formula & space group & theory & average hole effective mass [m_0] \\
\hline
FHMg$_{7}$O$_{7}$ & P$\bar{3}$m1 & r²SCAN+rVV10, averaged at 300 K & 3.23 \\
AlLaO$_{6}$Te & P$\bar{3}$1c & r²SCAN+rVV10, averaged at 300 K & 3.98 \\
Rb3K(TeO3)2 & P-3 & r²SCAN+rVV10, without spin-orbit coupling, averaged at 300 K, over all directions & 2.57 \\
I$_{7}$KTb$_{2}$ & C2/m & r²SCAN+rVV10, without spin-orbit coupling, averaged at 300 K, over all directions & 14.94 \\